r2SCAN meta-GGA predicts that an O atom (bonded to 1 In and 2 Ga; 2.79 Å from the defect) at interstitial H (charge -1; as H on metal; nearest metals Ga at 1.5 Å, Ga at 2.8 Å, Zn at 3.0 Å, Ga at 3.1 Å and Zn at 3.7 Å) in amorphous InGaZnO4 with a low mass density of 5.24 g cm⁻³ (remark: such values missed their lab check; a learned potential made the glass; usually not the lowest form at this charge; the sign means little, as η is near 1) has a NQCC C_Q for ¹⁷O of -4.79 MHz and an electric field gradient asymmetry parameter of 0.99.